First-principles data

Calculations on alpha-tungstia (P4/nmm) (under biaxial strain of -1.6% in the (001) plane) with HSE06@PBE yield a theoretical band gap of 2.25 eV. Experiment gives unstrained WO3 (P21/c) a band gap of 2.7 eV.
Calculations on CdZnAsBr (R3m) with PBEsol+D3(BJ) yield a formation energy of -0.21 eV per atom.